1. TiV2CN2 (P-3m1): r2SCAN ρ × λ parallel to the c axis 6.994 10⁻¹⁶ Ω m²
2. Nb2MoAu2 (I4/mmm): r2SCAN ρ × λ parallel to the c axis 13.11 10⁻¹⁶ Ω m²
3. BaPtZn2Si (I4mm), on the lattice of BaPtZn2Ge: PBEsol ρ × λ parallel to the c axis 17.85 10⁻¹⁶ Ω m²
4. CaSr4 (R-3m), on the lattice of BaSr4: r2SCAN ρ × λ parallel to the c axis 17.77 10⁻¹⁶ Ω m²